DFT results

added Rh atom in a-In2O3, defect charge +3, ensemble average over cells; DD-PBE0 on r²SCAN geometries (remark: not checked against measurements; a learned potential made the glass; charge or spin leaves the guest in some cells; an electronic state is unsure; a lower path may be missing); barrier to migrate 10 Å from its lowest site 3.89 eV
amorphous multicomponent oxide with In, Ga and Zn cations in a mole ratio of 5:1:3, O atom (bonded to 1 In and 2 Zn; to 2 In and 2 Zn without the defect; 2.46 Å from the defect) at an O vacancy with one H 2.4 Å away (charge -1; as H on metal; the missing O was bonded to 2 In, 1 Ga and 1 Zn; the metals nearest to the vacant site are In at 1.5 Å, In at 1.8 Å, Zn at 2.6 Å, Ga at 2.9 Å and Zn at 3.7 Å); DFT-r2SCAN (remark: such values missed their lab check; a learned potential made the glass; it may ionize in a larger cell; metals trap two of the electrons, and in HSE06 such forms are almost never as stable as charge +1); quadrupole coupling C_Q of ¹⁷O 3.36 MHz; field-gradient asymmetry η 0.42
dissociation of adsorbed (CH3)2NNH2 into adsorbed CH3N(CH2)NH2 and H on C6H6-precovered Mo(110) (1.7 C6H6 per nm²), lateral cell area: 1.75 nm²; optB88-vdW//rev-vdW-DF2 (remark: the same calculation in rev-vdW-DF2 missed its lab check on clean surfaces' barriers; any barrier to entering the layer is left out); energy of the transition state relative to the gas-phase reactant -0.96 eV
amorphous Ga-Zn oxide (Ga:Zn = 1:5), O atom (bonded to 4 Zn; 1.51 Å from the defect) at an O vacancy holding one H (charge +1; as H on metal; the missing O was bonded to 1 Ga and 3 Zn; nearest metals Zn at 1.9 Å, Ga at 2.0 Å, Zn at 2.0 Å, Zn at 2.4 Å and Zn at 3.1 Å); LAK on r²SCAN geometries (remark: such values missed their lab check; a learned potential made the glass); quadrupole coupling C_Q of ¹⁷O -2.23 MHz
complex of one oxygen vacancy and 2 hydrogen atoms near the interface of orthorhombic-phase Hf0.5Zr0.5O2(100) on amorphous SiO2, in orthorhombic Hf0.5Zr0.5O2, 1.8 Å from interface 1; DFT-HSE06 (remark: one site in one model; a metastable level; this method missed its lab check); transition level above valence band of orthorhombic Hf0.5Zr0.5O2 (+1/0) 1.76 eV
subsurface O interstitial at the Si-terminated PtSi(011) surface, axis convention b < a < c, θ(O) = 1.3 nm⁻², preferred site between 2.37 and 4.73 Å deep; r²SCAN+rVV10 on rescaled rev-vdW-DF2 geometries (remark: the same calculation in rev-vdW-DF2 missed its lab check on pure metals); absorption energy (O taken from gaseous H2O minus H2, negative if exothermic) 1.74 eV
GaAs(110), with one OH on each top Ga and one H on each top As, band of the bend of OH bonded to Ga (4 modes per cell) at the reacting site before the step O-H* + SiMe3(NMe2) → O-SiMe3* + HNMe2, 1.4 nm² cell; rev-vdW-DF2; harmonic wavenumber (intensity-weighted mean) 840 cm-1
alpha-quartz SiO2 [P3221], Bi on Si's site, charge 0, spin 1/2, about C1 symmetry, nucleus: O with 1 Si at 1.60 Å and 1 Bi at 2.02 Å, 3.15 Å from the atom with the most spin; DFT-HSE06; principal ¹⁷O hyperfine value (smallest in size) -43.8 MHz; principal ¹⁷O hyperfine value (middle in size) -44.4 MHz; principal ¹⁷O hyperfine value (largest in size) -78.2 MHz; core-polarization part of the isotropic ¹⁷O hyperfine coupling 7.93 MHz